Computed values

| Crystal | Symmetry | Case | experimental value | Theory | Remark | Result |
|---|---|---|---|---|---|---|
| NaAgSn | P63/mmc, hexagonal | substitutional In on the Sn site (In_Sn), 1 in 12 | - | PBE+D3(BJ) | doubtful: it includes the strain energy of another functional's geometry | energy of substitution 0.06 eV |
| ordered SnS1.5Se0.5 | Imm2, orthorhombic | substitutional N on the S site (N_S) (site 3 of 3), 1 in 12 | - | r²SCAN | - | energy of substitution 2.70 eV |
| Zn3SSe2 | P63mc | (10-10) surface, 10.3 Å film | - | HSEsol | - | theoretical lowest direct band-gap energy E_dir 2.706 eV |
| YScInN3 | Imm2, orthorhombic | - | - | PBEsol | - | unit-cell parameter a 3.309 Å; unit cell dimension b 4.693 Å; c lattice constant 9.822 Å |
| NaLaZr2O6 | Imm2, orthorhombic | neutral La-on-Na antisite (La_Na), 40-atom cell | - | PBEsol | - | theoretical largest energy gap near the Fermi level 3.838 eV; theoretical gap between the highest occupied and lowest unoccupied levels 0.000 eV |
| hcp germanium | - | (0001) slab, 5.0 Å film | Ge (Fd-3m): work function 5.02 eV (photoemission) | PW91 | - | work function φ 4.51 eV |
| TiCoNiSi6 | I4mm | (100) surface, 5.5 Å film | - | PBE | doubtful | average DOS within approximately ±0.2 eV of the Fermi level 0.488 states/eV per atom |
| pyrite iron(II) disulfide | Pa-3, cubic | (001) slab, 5.3 Å film | - | LDA | doubtful | surface energy σ 1.55 J/m2 |
| CsTlAgTiF6 | F-43m, cubic | - | - | r²SCAN | doubtful | average DOS within approximately ±0.4 eV of the Fermi level 0.443 states/eV per atom; spin polarisation of the electronic states near the Fermi level 82.20 % |
| Mn3FeRu2As3 | Amm2 | - | - | PBE+rVV10L | - | theoretical energy band gap 0.00 eV |
| anti-NiAs-type niobium nitride | - | (10-10) slab, 7.7 Å film | - | r²SCAN | doubtful: it includes the strain energy of another functional's geometry | surface energy σ 2.39 J/m2 |
| ordered Mg0.5Hg0.5S | R3m, rhombohedral | substitutional Ga on the Hg site (Ga_Hg), under +1.5% of biaxial strain in the (0001) plane ({111} on the underlying cubic axes), 1 in 7 | - | LDA | - | energy of substitution -0.57 eV |
| Pd5CdSe | P4/mmm, tetragonal | neutral Pd vacancy (V_Pd) (12-fold site), 28-atom cell | - | r²SCAN | - | average DOS within approximately ±0.4 eV of the Fermi level 0.384 states/eV per atom |
| CdMg3S3Se | R3m, rhombohedral | - | - | r²SCAN | - | mean atomic volume 24.1 A^3/atom |
| ordered Mg0.375Zn0.625O | P3m1, trigonal | substitutional Ga on the Zn site (Ga_Zn) (site 5 of 5), 1 in 15 | - | PBEsol | - | energy of substitution -0.10 eV |
| wurtzite boron nitride | - | (11-20) slab, 12.8 Å film | - | HSE06@PBE | - | valence band maximum below the vacuum level 7.55 eV |
| Y4P2S3 | P-43m, cubic | - | - | LDA | - | theoretical energy band gap 0.24 eV |
| Zn2GaAl3O8 | Cm, monoclinic | neutral Al vacancy (V_Al) (site 2 of 3), 28-atom cell | - | PBE0 | doubtful: the moment doesn't fit the electron count, so bands are partly filled on this k-mesh | theoretical largest energy gap near the Fermi level 3.010 eV; theoretical gap between the highest occupied and lowest unoccupied levels 0.000 eV; M_tot per cell 2 Bohr magnetons; maximum spin magnetic moment on a single atom 0.477 Bohr magnetons |
| AgCu2Sn | Amm2 | As substituting for Sn (site 2 of 2), 12.5% As | - | PBEsol | - | average DOS within approximately ±0.4 eV of the Fermi level 0.276 states/eV per atom |
| Sb2STe2 | - | sheet | - | PBEsol | doubtful | valence band maximum below the vacuum level 5.74 eV |
| Hf2ZrTiO8 | P-42m, tetragonal | substitutional Ta on the Hf site (Ta_Hf), 1 in 4 | - | PBEsol | - | M_tot per cell 0.999 Bohr magnetons; maximum spin magnetic moment on a single atom 0.378 Bohr magnetons |
| wurtzite AlP | P63mc | (11-20) surface, 11.7 Å film | - | LDA | - | E_vac − E_CBM 4.07 eV |
| NaCoOTe | R3m, rhombohedral | - | - | PBEsol | - | lowest zone-center optical phonon frequency (negative if imaginary) 97.14 cm^-1 |
| Sb4S3Se3 | Pmn21 | sheet, 2 layers | - | PBE+D3(BJ) | - | E_vac − E_CBM 4.26 eV |
| ordered Al0.75In0.25Sb | P-43m, cubic | - | - | revPBE | doubtful: it includes the strain energy of another functional's geometry | heat of formation -0.17 eV atom⁻¹ |
| RuIr | P4/mmm, tetragonal | (110) slab, 7.6 Å film | - | PBEsol | - | surface energy σ 3.46 J/m2 |
| Fe2Co3PtNi2 | R3m, rhombohedral | - | - | PET-OMat-S (machine-learned potential) | - | mean atomic volume 11.7 A^3/atom |
| aluminum arsenide | Imm2, orthorhombic | neutral As vacancy (V_As), under -1.6% of biaxial strain in the (110) plane, 32-atom cell | - | PBE | doubtful: the moment doesn't fit the electron count, so bands are partly filled on this k-mesh | M_tot per cell 0.789 Bohr magnetons; maximum spin magnetic moment on a single atom 0.066 Bohr magnetons |
| NbPS | Immm, orthorhombic | neutral Nb vacancy (V_Nb), 30-atom cell, from the pure elements | - | PBEsol | - | formation enthalpy 2.68 eV |
| GeBiSbTe4 | Pm | sheet, 2 layers | - | r2SCAN+rVV10 | doubtful | E_vac − E_CBM 4.19 eV |
| TiPd2Zn | P4/mmm, tetragonal | - | - | PBEsol | - | mean atomic volume 14.6 A^3/atom |
| MgPb3 | P-6m2 | (11-20) surface, 7.0 Å film | - | PBEsol | - | theoretical energy band gap 0.00 eV |